| Compound | Symmetry | System | Method | Remark | Result |
|---|---|---|---|---|---|
| the gas-phase dissociation MoSF2⁺ → MoF2⁺ + S | - | - | ωB97M-V//ωB97X-D3(BJ) | not checked against measurements; unsure, as CCSD(T) disagrees | 0 K dissociation energy 4.15 eV |
| the aqueous cleavage of the Ge-H bond of GeH(SiH3)2-H (a cluster model of SiGe) by OH⁻ | - | 3 further explicit waters, etchant at 1 mol/L, direct path with no adduct | ωB97M-V/C-PCM//B3LYP-D4 | this method missed its lab check; the change with temperature is unreliable; ωB97M-V's barriers for Ge and SiGe are far above those from measured etch rates | log10 k (Eyring, per bond, k in s⁻¹, 80 °C, 1 M etchant) -7.4 |
| amorphous Si3N4 with 4.3 NH2 and 4.3 NH per nm², carrying the product of Mo(C6H6)2 → Mo(C6H6)* + C6H6 | - | reaction Mo(C6H6)* + H2 → MoH(C6H6·H)*, in-plane cell area 1.16 nm² | optB88-vdW//r²SCAN+rVV10 | not checked against measurements; a lower path may exist; includes a rearrangement of the surface; its edge-sharing tetrahedra may be unusually reactive; one patch of a glass that a learned potential made; the adsorbed molecule has a nearly broken bond; the precursor's own reaction is doubtful; the slab has a lower form | transition-state energy relative to the adsorbed state 0.85 eV |
| two-atom system of uncharged Li and Sb in free space | - | lowest-energy state found, zero impact parameter, as a function of c.m. collision energy | scalar-relativistic PBE0 | not checked against measurements | minimum approach distance at an energy of 1 eV 1.841 Å; minimum approach distance at an energy of 3 eV 1.664 Å; minimum approach distance at an energy of 10 eV 1.337 Å; minimum approach distance at an energy of 30 eV 1.036 Å; minimum approach distance at an energy of 100 eV 0.761 Å; minimum approach distance at an energy of 300 eV 0.534 Å |
| clean Ru(0001) vs. amorphous SiO₂ with 4.1 OH/nm² | - | initial uptake of MoO2Br2 with no inhibitor, precursor partial pressure 10 Pa | transition-state theory on optB88-vdW//r²SCAN+rVV10 (no better than guessing on published processes) | r2SCAN+rVV10 missed its lab check on sticking probabilities; first steps on ideal surfaces, not a film's selectivity; one patch of a glass that a learned potential made; the limits are for a further step that takes 1 s or no time; the slab has a lower form; this approach missed its lab check on selectivity; uptake on Ru(0001) may be too high | lower bound on the orders of magnitude by which uptake is faster on Ru(0001) than on SiO₂ at 250 °C 2.3; lower bound on the orders of magnitude by which uptake is faster on Ru(0001) than on SiO₂ at 400 °C 2.9; lower bound on the orders of magnitude by which uptake is faster on Ru(0001) than on SiO₂ at 550 °C 3.2; orders of magnitude by which uptake on Ru(0001) is faster than on SiO₂ at 250 °C, upper limit 5.2; orders of magnitude by which uptake on Ru(0001) is faster than on SiO₂ at 400 °C, upper limit 5.1; orders of magnitude by which uptake on Ru(0001) is faster than on SiO₂ at 550 °C, upper limit 5.1 |
| monoclinic HfO₂ | P2₁/c | aluminum–nitrogen complex (Al_{Hf}–N_{O}), charge +3, at a 3-fold site of O, C1 symmetry, local vibrational mode: the highest of 2, mainly a stretch of O-N | HSE06 at r²SCAN's lattice | its lab check passed, but had no case like this | harmonic vibrational frequency 1330 cm^-1 |
| gaseous CoCl2(py) | - | py: pyridine | ωB97M-V//PBE0-D3(BJ) | - | broken-symmetry doublet–quartet energy difference, E(BS doublet) − E(quartet) 83.2 kJ mol⁻¹ |
| solid Zr(C16H34N2O2)(OiPr)2 (C16H34N2O2 has SMILES CN(CCN(C)CC([O-])C(C)(C)C)CC([O-])C(C)(C)C) | - | molecular crystal, space group P-1, 2 formula units per primitive cell, hypothetical packing copied from the Ti analogue | r²SCAN+rVV10//rev-vdW-DF2 | the same calculation in rev-vdW-DF2 missed its lab check on differences between like compounds | static-lattice sublimation energy 142.9 kJ mol⁻¹; enthalpy of sublimation at 298 K, estimated as the static sublimation energy minus 2RT 138.0 kJ mol⁻¹ |
| slab model of the tetragonal ZrO₂ (101) surface (P42/nmc, free-standing, 5 cation layers) | - | planes indexed using lattice constants 3.6, 3.6, 5.2 Å, after adsorption of 5 H₂O on each face of the 45 Å² cell | r²SCAN+rVV10 | not checked against measurements; some molecules are loosely bound and turn easily; sensitive to the arrangement of H | layer-averaged cation Bader charge (cation layer 1, numbered from the side with the higher vacuum level) 2.69 e; layer-averaged cation Bader charge (cation layer 2, numbered from the side with the higher vacuum level) 2.69 e; layer-averaged cation Bader charge (cation layer 3, numbered from the side with the higher vacuum level) 2.69 e; layer-averaged cation Bader charge (cation layer 4, numbered from the side with the higher vacuum level) 2.69 e; layer-averaged cation Bader charge (cation layer 5, numbered from the side with the higher vacuum level) 2.69 e |
| interstitial H in a stack of orthorhombic Hf0.5Zr0.5O2 between TiN(111) electrodes with 5.6 more O per nm² | - | distance to the outermost electrode plane 2.5 Å, interface 1, sheet density 6.3×10¹³ cm⁻² | LAK | one site in one model | ΔN_Bader of the electrode due to the defect (positive for electrons gained) -0.39; Bader partial charge of H -0.58 e |
| gaseous Sb(SiMe3)3 | - | name: tris(trimethylsilyl)antimony | PBE0-D3(BJ)//ωB97X-D3(BJ) | not checked against measurements; the ion is at best metastable | adiabatic electron affinity -0.39 eV; first VDE of the corresponding monoanion 1.01 eV |
| oxygen vacancy near the a-SiO₂/a-InGaZnO₄ interface (model 2) | - | 6.6 Å into the amorphous InGaZnO4 from interface 1, total charge +1, reaction: H in the O vacancy → the vacancy + H on a nearby anion | HSE06 + transition-state theory with a kT/h prefactor | one path at one site in one model; not checked against measurements | log10 of the zero-point-energy-corrected forward reaction frequency in Hz (s⁻¹) at 125 °C -4.4; log10 of the zero-point-energy-corrected forward reaction frequency in Hz (s⁻¹) at 400 °C 2.9 |